Simulation summary

| Formula | Method | Remark | W_sep [J m⁻²] | Interfacial work of adhesion (bounded above by 2γ of the metal) [J m⁻²] | Young's contact angle [degrees] |
|---|---|---|---|---|---|
| LaScO3(001) (orthorhombic perovskite type) covered by In(101) | r2SCAN+rVV10 | this method failed a lab check: a work of adhesion's change between two substrates | 0.73 | 0.73 | 66 |